First-principles data

HSE06 hybrid DFT run on interstitial H near the interface of amorphous SiO2 on amorphous InGaZnO4 (model 2), 0.4 Å into the amorphous SiO2 from interface 2, bonded to 1 O at charge +1, bonded to 1 Zn at charge -1 (remark: one site in one model; the H stays a proton, with its electrons on the stack's own atoms; its depth differs with its charge; this method missed its lab check) finished: Hubbard U of the defect level, U_eff, with q = 0 as the middle charge state = -2.56 eV
optB88-vdW//rev-vdW-DF2 run on atomic iridium on the Ir(111) surface precovered with iodine at 5.8 atoms/nm², surface cell area 1.03 nm² (remark: the same calculation in rev-vdW-DF2 missed its lab check on clean surfaces) finished: formation energy relative to the Ir bulk phase = 0.72 eV, adsorption energy penalty vs. the clean surface (positive = weaker binding) = -1.02 eV
r2SCAN meta-GGA run on monoclinic O2Zr, fluorine-hydrogen pair (F_i–H_i), lowest formation energy configuration for each q (remark: the pair may not be bound; not checked against measurements) finished: (0/-2) level relative to the valence band maximum = 3.56 eV, ∂(ε(0/-2) − E_VBM)/∂P = 7 meV/GPa, d(E_C − E_T)/dp, 0/-2 level = -6 meV/GPa
r2SCAN meta-GGA run on amorphous indium gallium zinc oxide with an atomic ratio of In:Ga:Zn = 2:1:1, Zn atom (bonded to 4 O; 3.10 Å from the defect) at interstitial H (charge -1; as H on metal; nearest metals In at 1.8 Å, In at 2.3 Å, Zn at 2.4 Å, Zn at 3.0 Å and Zn at 3.1 Å) (remark: such values missed their lab check; a learned potential made the glass; usually not the lowest form at this charge) finished: C_Q(⁶⁷Zn) = 20.6 MHz, asymmetry η_Q of the quadrupole coupling tensor = 0.55